{"compound": "Pd1 Y1 Zn1", "space_group": "P-62m", "method": "DFT (r2SCAN)", "G-modulus [GPa]": 27, "elastic modulus [GPa]": 73}
{"compound": "GdHf2TaB6", "space_group": "Pm", "method": "DFT (r2SCAN)", "G-modulus [GPa]": 159, "elastic modulus [GPa]": 374}